theta-Al2O3 [C2/m], F on O's site, charge 0, spin 1/2, on the O site with 3 Al at a mean 1.79 Å, about Cs symmetry, nucleus: O with 3 Al at 1.75 to 1.87 Å, 1.75 Å from the atom with the most spin, mean of 2 alike
functional: HSE06
remark: this charge is never the stable one
p-orbital spin population in the atom's PAW sphere: 0.027 electrons

monoclinic HfO2 [P21/c], F on O's site next to N on O's site, charge +1, spin 1/2, on the O site with 3 Hf at a mean 2.08 Å and the O site with 3 Hf at a mean 2.08 Å, about C1 symmetry, nucleus: O with 3 Hf at 2.04 to 2.14 Å, 2.87 Å from the atom with the most spin
functional: HSE06
remark: this charge is never the stable one
p-orbital spin population in the atom's PAW sphere: 0.023 electrons

α-quartz SiO2 [P3221], interstitial Si, charge +1, spin 1/2, about C1 symmetry, nucleus: O with 2 Si at 1.61 to 1.63 Å, 1.61 Å from the atom with the most spin
functional: HSE06
remark: the state is in doubt
p-orbital spin population in the atom's PAW sphere: 0.051 electrons

β-silicon nitride, oxygen–carbon complex (O(i)–C(Si)), charge -1, spin 1/2, about C1 symmetry, nucleus: N with 2 Si at 1.71 Å, with the most spin
functional: HSE06
remark: this charge is never the stable one
p-orbital spin population in the atom's PAW sphere: 0.508 electrons